Calculated properties

With PBEsol, we obtain for the Li-Mg-In compound Li2MgIn (space group Fm-3m) a mean atomic volume of 18.2 Å³/atom.